formula, system, method, remark, "shortest hydrogen bond (O-H···O, from the surface's H to the acceptor) [Å]", largest change in C-O bond length on adsorption [Å], largest change in C-C bond length on adsorption [Å]
acetone adsorbed on amorphous SiO2 with 4.1 OH per nm², "coverage 0.69 per nm², intact", r2SCAN+rVV10, "one small patch, and a learned potential made the glass; the surface is metastable, as it has a lower form; at best metastable, as a reacted form is lower in r2SCAN+rVV10", 1.71, 0.021, -0.018